Computed values

r2SCAN+rVV10 with HSE06 band edges run on P3221 SiO2(10-10) on R-3m MgB9N(0001) finished: valence band offset of SiO₂ with respect to MgB₉N = -3.68 eV, conduction band offset of SiO₂ with respect to MgB₉N = 1.83 eV
r2SCAN+rVV10 with HSE06 band edges run on orthorhombic disilicon dinitride oxide (110) grown on 4H silicon carbide (112̄0) finished: valence band offset of Si₂N₂O with respect to SiC = -1.95 eV, conduction band offset of Si₂N₂O with respect to SiC = 1.56 eV